First-principles data

compound & space group & method & mean Bader basin volume (Hf) [Å³] & mean Bader basin volume (Zn) [Å³] & mean Bader basin volume (In) [Å³] & mean Bader basin volume (C) [Å³] \\
\hline
InZnHf$_{4}$C$_{2}$ & P$\bar{6}$m2 & r²SCAN & 14.2 & 23.6 & 27.3 & 14.0 \\